Simulation summary

Within evGW0@r2SCAN, Sc$_{2}$GaN$_{3}$ [C2/c] is found to have a calculated band gap E$_{g}$ of 2.02 eV. Cd$_{2}$SnO$_{4}$ [C2/m] was studied in HISS, where its calculated band gap E$_{g}$ equals 2.89 eV. Within PBEsol+DMFT, TaV$_{4}$W [F-43m] is found to have a calculated band gap E$_{g}$ of 0.00 eV. half-Heusler ZrRuTe was studied in HSE06, where its calculated band gap E$_{g}$ equals 1.74 eV. Ti$_{3}$PtB$_{4}$ [Pmmm] (constrained to the V$_{3}$PtB$_{4}$ lattice) was studied in HSE06, where its calculated band gap E$_{g}$ equals 0.00 eV. Within LAK, GeSbTe$_{3}$ [P2$_{1}$/m] is found to have a calculated band gap E$_{g}$ of 0.00 eV. Pt$_{4}$S$_{2}$Se$_{5}$Te [P3m1] was studied in TM, where its calculated band gap E$_{g}$ equals 0.00 eV. Within HSE06, TiAl3-type Pd$_{3}$In (+2% (110) biaxial strain) is found to have a calculated band gap E$_{g}$ of 0.00 eV. Within r2SCAN, CaCuRuSi$_{2}$ [I-4m2] is found to have a calculated band gap E$_{g}$ of 0.00 eV. Within HSE06, InPO$_{4}$ [C222$_{1}$] is found to have a calculated band gap E$_{g}$ of 5.02 eV. Experiment gives InPO4 (orthorhombic, Cmcm) a band gap of 4.5 eV. SrZn$_{2}$GeSi [Fmm2] was studied in HSE06, where its calculated band gap E$_{g}$ equals 0.00 eV. Within r2SCAN, RbKPdC$_{2}$ [P3m1] is found to have a calculated band gap E$_{g}$ of 1.66 eV. BeHg4Se5 [I-4] (-2% biaxial strain in the (001) plane) was studied in HSE06, where its calculated band gap E$_{g}$ equals 0.57 eV. YAgSn$_{2}$S$_{4}$ [P2/m] (uniaxial strain ∥ [001]: -1%) was studied in HSE06, where its calculated band gap E$_{g}$ equals 1.06 eV. Zr$_{2}$Ta$_{2}$SiGe [Cmcm] was studied in HSE06, where its calculated band gap E$_{g}$ equals 0.00 eV. Within MN15-L, Ga$_{2}$Al$_{2}$N$_{3}$As [P3m1] is found to have a calculated band gap E$_{g}$ of 0.00 eV.